Calculated properties

[DFT (PBEsol)] braggite (PdPt3S4): calculated widest gap near the Fermi level = 0.293 eV, calculated gap between filled and empty levels = 0.293 eV
[MACE-MPA-0 (machine-learned potential)] TaNb2VC2 (tantalum niobium vanadium carbide) [P3m1, no. 156]: shear modulus (Hill average) = 94.33 GPa, Young's modulus (Hill average) = 250.9 GPa, elastic constant C11 = 422.7 GPa, elastic constant C12 = 162.9 GPa, elastic constant C13 = 155.2 GPa, elastic constant C33 = 418.9 GPa
[DFT (r2SCAN)] TaFeB [P-62m], (10-10) surface, 15.3 Å film (remark: doubtful: it includes the strain energy of another functional's geometry): surface energy = 3.53 J/m²
[DFT (r2SCAN)] Sc-Pd-Ag compound Sc2Pd2Ag [P4/mbm, no. 127]: volume = 18.4 Å³ per atom
[DFT (LDA)] La4GeP2Se [P2/m, no. 10]: density of states within about 0.4 eV of the Fermi level = 0.303 states/eV per atom
[HSE06+D3(BJ)] Hf2TiSSe5 [P3m1, no. 156], point defect As_S, 1 in every 4 substituted: calculated widest gap near the Fermi level = 0.393 eV, calculated gap between filled and empty levels = 0.000 eV
[DFT (r2SCAN)] HfZr2Cu [P4/mmm], V substituting for Hf, 1 in 8: lattice constant a = 3.154 Å, lattice constant c = 7.927 Å, mean distance from the doped site to its 12 nearest neighbours = 3.089 Å, change in volume per atom = -1.362 %
[mTASK] two-layer pseudowollastonite (CaSiO3), point defect Nb_Si (site 1 of 2), 1 in every 6 substituted: net spin moment of the cell = 1 μB
[DFT (PBEsol)] BaIrNiCu [R3m], Ag substituting for Ir, 1 in 8: density of states within about 0.4 eV of the Fermi level = 0.794 states/eV per atom
[DFT (PBEsol)] Cd3ZnTe4 (cadmium zinc telluride) [Pm, no. 6], point defect Hg_Cd (site 1 of 3), 1 in every 12 substituted: substitution energy = 0.51 eV
[DFT (r2SCAN)] Y-Pt-Au compound YPtAu2 [I-4m2, no. 119], point defect Pt_Y^0, 36 atoms/cell: density of states within about 0.4 eV of the Fermi level = 0.358 states/eV per atom
[EV93] Ir-Ni compound Ir2Ni [Immm, no. 71], (110) facet, 13.0 Å thick: work function = 4.75 eV
[SCAN+rVV10] Hf-Cr-Mn compound Hf2Cr3Mn [R-3m, no. 166]: density of states within about 0.4 eV of the Fermi level = 0.748 states/eV per atom
[HSE03] CrP2 (chromium phosphide) [C2/m, no. 12], (100) facet, 10.6 Å thick: calculated band gap = 0.00 eV
[HSE12s] BaFeP [P4/nmm], neutral Fe vacancy, 24-atom cell: density of states within about 0.4 eV of the Fermi level = 0.473 states/eV per atom
[hybrid DFT (HSE06)] Y-Zn-Ga compound Y3Zn2Ga [P4/mmm, no. 123], (110) facet, 5.0 Å thick: calculated band gap = 0.00 eV